Crystal	Symmetry	Theory	Result
Nb4OTe9I4	C2/c	r²SCAN+rVV10	avg. Bader charge (Nb) 1.43 e; avg. Bader charge (O) -1.31 e; avg. Bader charge (Te) -0.27 e; avg. Bader charge (I) -0.50 e
C12H18N4O6U	P-1	r²SCAN+rVV10	44 component of the elastic stiffness tensor in Voigt notation 3.6 GPa; 55 component of the elastic stiffness tensor in Voigt notation 13.3 GPa; 66 component of the elastic stiffness tensor in Voigt notation 4.3 GPa; 14 component of the elastic stiffness tensor in Voigt notation 2.1 GPa; 15 component of the elastic stiffness tensor in Voigt notation 3.0 GPa; 16 component of the elastic stiffness tensor in Voigt notation -1.3 GPa
LaPdCuSb<sub>2</sub>	P4/nmm	DFT (r2SCAN)	⟨V<sub>Bader</sub>⟩(La) 23.4 Å³; ⟨V<sub>Bader</sub>⟩(Pd) 20.4 Å³; ⟨V<sub>Bader</sub>⟩(Cu) 15.8 Å³; ⟨V<sub>Bader</sub>⟩(Sb) 26.3 Å³
CuCd<sub>3</sub>Br<sub>8</sub>	C2/m	r²SCAN+rVV10	E<sub>f</sub> -0.87 eV per atom